{"compound": "Al2GaP2As", "space_group": "Cm, No. 8", "method": "PBEsol", "compression modulus [GPa]": 81}